Calculated properties

Sr₄S₃ in P-3m1, #164 / r²SCAN / theoretical density 3.33 g/cm3 / decomposition energy ΔE_d (compound minus competing phases) 70 meV atom⁻¹ / crystal binding energy relative to isolated atoms 4.33 eV per atom / N(E_F) 0.30 per eV per atom
Tl₂SiF₆ (thallium hexafluorosilicate) in Fm-3m, #225 / r²SCAN+rVV10 / B_0 27 GPa
SnGaZnSb₃ in Cc, #9 / r²SCAN+rVV10 / theoretical density 5.68 g/cm3 / decomposition energy ΔE_d (compound minus competing phases) 6 meV atom⁻¹ / crystal binding energy relative to isolated atoms 2.88 eV per atom
Sn₂Ir₁₁RhSc₂B₂ in P4mm, #99 / r²SCAN / modulus of rigidity (G) 131 GPa / tensile modulus 337 GPa
Sc₂FeCuO₅ in P6₃/mmc, #194 / r²SCAN+U / B_0 173 GPa
VAlBO₄ in P4₁22, #91 / r²SCAN+U / modulus of rigidity (G) 174 GPa / tensile modulus 426 GPa
YRhW3O12 in R-3 / r²SCAN / V/N 20 Å³/atom
WSnSe₅ in P1, #1 / r²SCAN+rVV10 / ΔH_f -0.3 eV per atom
FeNiCs₂O₄ in R-3, #148 / derived from the RPA on the spins' coupling (on r²SCAN+U's orbitals) / energy gain of the best antiparallel spin arrangement over parallel alignment in the random phase approximation 370 meV per magnetic atom
Ruddlesden-Popper HfSr₂O₄ in I4/mmm, #139 / PBE0 / V/N 15 Å³/atom
In₂Pt₅Ba in Pnma, #62 / r²SCAN / ΔH_f -0.6 eV per atom
CuFe2O2F4 in P42/mnm / r²SCAN+rVV10 / total magnetic moment per atom 0.0 μB per atom
ZrHPO₄F₂ in P2, #3 / r²SCAN / theoretical density 3.50 g/cm3 / decomposition energy ΔE_d (compound minus competing phases) 49 meV atom⁻¹ / crystal binding energy relative to isolated atoms 5.57 eV per atom
RhCrV₄ in Cmmm, #65 / r²SCAN / V/N 13 Å³/atom
Hg3IrO6 in C2/c / r²SCAN / V/N 14 Å³/atom
CsAg in Pm-3m / derived from r²SCAN and from the RPA on the volume (on r²SCAN's orbitals) / decrease in size with the random phase approximation 2.5 %
Mo₂WO₇ in Cc, #9 / r²SCAN+rVV10 / V/N 11 Å³/atom
Cr₃KCs₂H₁₂ in R-3m, #166 / r²SCAN / modulus of rigidity (G) 19 GPa / tensile modulus 47 GPa
NiZnNa₄O₃ in P4/mmm, #123 / r²SCAN (remark: the magnetic order is undecided) / total magnetic moment per atom 0.0 μB per atom
alluaudite-type Na₂MnFe₂P₃O₁₂ / r²SCAN+U (remark: not an altermagnet) / maximum spin polarization of the current over all directions 0.00 % / largest altermagnetic band splitting 0.00 eV / average altermagnetic spin splitting 0.000 eV
MgSbTe in R3m, #160 / r²SCAN+rVV10 / ΔH_f -0.6 eV per atom
MgB₄ (magnesium tetraboride) in Pnma, #62 / r²SCAN / B_0 165 GPa
WIr₂O₇ in Pmmm, #47 / r²SCAN+rVV10 / ΔH_f -1.2 eV per atom
Bi2GaSnTe6 in C2/m / r²SCAN+rVV10 / V/N 33 Å³/atom
MnMgSc₄ in F-43m, #216, (311) face, no spin / GGA-PBEsol / E_surf 1.2 J/m^2
Ti₃SiC in Cmcm, #63 / r²SCAN / V/N 14 Å³/atom
Sn₄Fe₃V₃ in R3m, #160 / r²SCAN / theoretical density 7.78 g/cm3 / decomposition energy ΔE_d (compound minus competing phases) 126 meV atom⁻¹ / crystal binding energy relative to isolated atoms 4.08 eV per atom / N(E_F) 0.67 per eV per atom
Y2NbS5 in P-1 / r²SCAN+rVV10 / theoretical E_g 0.0 eV
AgNbLa₂ in P2₁/c, #14 / r²SCAN / theoretical density 7.16 g/cm3 / decomposition energy ΔE_d (compound minus competing phases) 47 meV atom⁻¹ / crystal binding energy relative to isolated atoms 4.38 eV per atom / N(E_F) 1.00 per eV per atom
CrCuF₈ in P-1, #2 / r²SCAN+U+rVV10 / total magnetic moment per atom 0.1 μB per atom
Zr4PtSi4 in C2/m / r²SCAN / theoretical density 7.19 g/cm3 / decomposition energy ΔE_d (compound minus competing phases) 10 meV atom⁻¹ / crystal binding energy relative to isolated atoms 6.29 eV per atom / N(E_F) 0.53 per eV per atom
Ba2ScCrN4 in C2/m / r²SCAN / ΔH_f -1.2 eV per atom